First-principles data

| formula | space group | method | result | observed |
|---|---|---|---|---|
| Zn2TeSe | Cm | GW (G0W0 from r²SCAN) | theoretical E_g (direct) 2.36 eV; quasiparticle renormalization factor Z at the VBM 0.79; quasiparticle weight at the conduction band minimum 0.81; theoretical E_g^SOC 2.19 eV; theoretical direct band gap with SOC 2.19 eV | ZnSe0.5Te0.5 (alloy, F-43m): band gap 2.12 eV |
| MnPd5Sn3 | P63/mcm | DFT-r2SCAN | theoretical E_g^SOC 0.00 eV | - |
| TlCa2PuCl8 | P2/m | r²SCAN+rVV10 | electron effective mass at 17° from c* 13 m_0 | - |
| C8H4CaO4 | P21/c | r²SCAN+rVV10 | theoretical E_g (direct) 4.24 eV | - |